When the C_N defect (next to 6 In) in YIn₃N₄ in Pm3̄m (12.5% C) is calculated with r2SCAN+rVV10, the density of states N(E) averaged over approximately EF ± 0.4 eV is 0.317 states/eV per atom. When the P_Si defect (site 1 of 8) in GeSi₈C in R3m (1 in 32) is calculated with HSE, the substitution energy E_sub is -0.46 eV. We ran r²SCAN on the neutral Vac_Br defect in FrHClBr in Pm (32-atom cell) and found that its net magnetic moment of the simulation cell (spin only) is 1 Bohr magnetons and its largest on-site spin moment is 0.583 Bohr magnetons. When the Ga_Zn defect (site 2 of 3) in ordered Mg₀.₅Zn₀.₅Se in P1 (1 in 6) is calculated with r²SCAN, the a-axis length is 4.150 Å, the lattice parameter b is 6.685 Å, the cell parameter along the c axis is 10.96 Å, the average distance from the dopant site to its 4 nearest neighbors is 2.590 Å and the change in average atomic volume is 1.652 %. We ran GGA-PBEsol on RbAgS₃(0 0 1) in C2/c (10.5 Å film) and found that its ionization potential is 4.62 eV. When CaNi₂P₄(0 1 0) in Fddd (4.6 Å film) is calculated with HISS, the theoretical bandgap is 0.00 eV. When the neutral Si_Mg defect (site 2 of 2) in Mg₂YSi₂ in P4/mmm (30-atom cell) is calculated with r²SCAN, the density of states N(E) averaged over approximately EF ± 0.4 eV is 0.353 states/eV per atom. When the neutral Vac_Ag defect in AgCu₃ in P4/mmm (32-atom cell) is calculated with SOGGA, the density of states N(E) averaged over approximately EF ± 0.4 eV is 0.297 states/eV per atom. We ran WC on the (111) surface of Mg2C in Fm-3m (18.8 Å film) and found that its electron affinity is 2.15 eV. When the Mn_Co defect (site 1 of 2) in dicobalt silicide in Pnma (1 in 16) is calculated with HSE, the density of states N(E) averaged over approximately EF ± 0.4 eV is 0.236 states/eV per atom, the spin polarisation near the Fermi level is 5.09 %, the net magnetic moment of the simulation cell (spin only) is 18.89 Bohr magnetons and the largest on-site spin moment is 3.576 Bohr magnetons. When Pt₇Cu₄ in P1̄ is calculated with GGA-PBEsol, the density of states N(E) averaged over approximately EF ± 0.4 eV is 0.909 states/eV per atom. We ran HSE03 on YPdAu₄ in R3m and found that its density of states N(E) averaged over approximately EF ± 0.4 eV is 0.393 states/eV per atom. When the neutral Liᵢ defect in CsICl₆ in R3̄m (32-atom cell) is calculated with r²SCAN (remark: doubtful: the cell's symmetry or starting geometry may have kept it from a lower structure), the net magnetic moment of the simulation cell (spin only) is 1 Bohr magnetons and the largest on-site spin moment is 0.162 Bohr magnetons. We ran HSE on Mg₃Ga(112̄0) in P6̄m2 (9.5 Å film) and found that its E_vac − EF is 3.50 eV. We ran BEEF-vdW on Ti₂Ni₃Si₄ in Cmce (remark: doubtful: it includes the strain energy of another functional's geometry) and found that its formation energy per atom is -0.66 eV per atom. When Ti3Ru3Ir2PtSn3 in Imm2 is calculated with DFT-LDA (remark: doubtful: it includes the strain energy of another functional's geometry), the mixing energy relative to TiRuIrSn and TiRuPtSn in the I4̄m2 structure is -1.595 meV per atom. When AgSnInSe₃(0 1 0) in Cmcm (13.4 Å film) is calculated with r²SCAN, the electron affinity is 3.86 eV. We ran r²SCAN on AgSb3 in R-3m and found that its density of states N(E) averaged over approximately EF ± 0.4 eV is 0.466 states/eV per atom. When V₅Cr₄Ni(1 1 0) in P4/mmm (6.1 Å film) is calculated with GGA-PBEsol, the surface formation energy is 3.12 J/m². When the Fe_V defect (site 2 of 2) in NbV₄B₆ in Cmmm (1 in 16) is calculated with r²SCAN (remark: doubtful: it includes the strain energy of another functional's geometry), the substitution energy E_sub is 1.82 eV. We ran HSE12s on CsLiCdO₂ in C2/m and found that its theoretical width of the largest electronic gap close to EF is 3.088 eV and its theoretical gap between the highest occupied and lowest unoccupied levels is 3.088 eV. We ran r²SCAN on a sheet of MnSnSe4 in P2/m (3 layers) and found that its density of states N(E) averaged over approximately EF ± 0.2 eV is 0.170 states/eV per atom, its spin polarisation near the Fermi level is 39.37 % and its largest on-site spin moment is 3.412 Bohr magnetons. When the C_O defect (4-fold site) in wolframite-type indium vanadate in P2/c (1 in 32) is calculated with HSE, the average distance from the dopant site to its 4 nearest neighbors is 1.930 Å. We ran GGA-PBEsol on Fe₄Co₃Pd(1 0 0) in I4/mmm (7.7 Å film) and found that its surface formation energy is 2.52 J/m².